Simulation summary

When the substitutional Ti-P pair (both on Ru sites) in hexagonal Ru (space group No. 194) (96-site supercell) is calculated with RPBE on rescaled r2SCAN geometries (remark: not checked against measurements; the interaction reaches far, so further shells and periodic images may matter; only an order of magnitude, with no vibrational entropy), the log10 of the equilibrium pairing constant (the pairs' concentration over the product of the lone atoms', all per host atom, in dilute solution at 100 °C) is 3.5 and the log10 of the equilibrium pairing constant (the pairs' concentration over the product of the lone atoms', all per host atom, in dilute solution at 400 °C) is 2.3.

We ran r²SCAN on the complex of an interstitial N atom and a substitutional S_Mo defect in cubic Mo (space group No. 229) (108-site supercell) (remark: not checked against measurements; the interaction reaches far, so further shells and periodic images may matter; only an order of magnitude, with no vibrational entropy) and found that its log10 of the equilibrium pairing constant (the pairs' concentration over the product of the lone atoms', all per host atom, in dilute solution at 100 °C) is 14.1 and its log10 of the equilibrium pairing constant (the pairs' concentration over the product of the lone atoms', all per host atom, in dilute solution at 400 °C) is 7.6.

We ran RPBE on rescaled r2SCAN geometries on Ru on one Ir site paired with O displaced from the center of a second, vacant Ir site in cubic Ir (space group No. 225) (108-site supercell) (remark: not checked against measurements; may include binding to the vacancy beside O; only an order of magnitude, with no vibrational entropy) and found that its log10 of the equilibrium pairing constant (the pairs' concentration over the product of the lone atoms', all per host atom, in dilute solution at 100 °C) is 3.4 and its log10 of the equilibrium pairing constant (the pairs' concentration over the product of the lone atoms', all per host atom, in dilute solution at 400 °C) is 2.1.

We ran r²SCAN on the Ta-S pair (Ta on Cu's site and S on Cu's site) in Cu (space group Fm-3m) (108-site supercell) (remark: not checked against measurements; the interaction reaches far, so further shells and periodic images may matter; only an order of magnitude, with no vibrational entropy) and found that its log10 of the equilibrium pairing constant (the pairs' concentration over the product of the lone atoms', all per host atom, in dilute solution at 100 °C) is 4.9 and its log10 of the equilibrium pairing constant (the pairs' concentration over the product of the lone atoms', all per host atom, in dilute solution at 400 °C) is 3.3.